First-principles data

Crystal	Space group	Theory	Largest principal effective mass of holes [m₀]	VB1–VB2 splitting at the VBM [eV]	Minimum VB1–VB2 splitting over states near the VBM [eV]	Energy separation between the VBM and the opposite-spin valence band edge [eV]
Al$_2$As$_2$TeZn	Cmc2$_1$, no. 36	r²SCAN	1.17	0.06	0.01	0.00